crystal; space group; method; volume [Å^3/atom]
TiGeSi; P4/mmm; PET-OMat-S (machine-learned potential); 15.4